We ran DFT (PBEsol) on CrMn2Al in P4/mmm and found that its average volume per atom is 11.3 Å3/atom. We ran PET-OMAD-S (machine-learned potential) on the (010) facet of Y2IrGe in P21/m (8.2 Å thick film) and found that its surface energy per unit area is 1.33 J m⁻². We ran DFT (PBEsol) on the (010) facet of V2CuGa in P21/m (9.4 Å thick film) and found that its vacuum work function is 4.06 eV. When a neutral N interstitial defect (N_i) in TaNb6In in Pm-3 (cell size N_atoms = 32) is calculated with r2SCAN meta-GGA, the near-Fermi-level density of states (DOS, window half-width ≈ 0.4 eV) is 0.825 states/eV per atom. We ran AM05 on Cd4ZnHgS4Se2 in Cm (remark: doubtful: it includes the strain energy of another functional's geometry) and found that its formation energy from the elements is -0.52 eV/atom. We ran r2SCAN meta-GGA on Mg2Zr6Co3Ru5 in Pm and found that its average volume per atom is 16.2 Å3/atom. We ran DD-RSH-CAM on Cd substituting for Na in Na2MgH4Se2O10 in P-1 (1 in 4) and found that its calculated energy gap between occupied and unoccupied states is 4.969 eV, its total magnetization of the cell is 1 μB and its maximum site-projected spin moment is 0.540 μB. When ZrW2MoSe5S3 in Pm is calculated with HSE06+D3(BJ) (remark: doubtful: it includes the strain energy of another functional's geometry), the ZrW2MoS8–ZrW2MoSe8 mixing energy (Pmm2 endmembers as reference) is 13.12 meV per atom.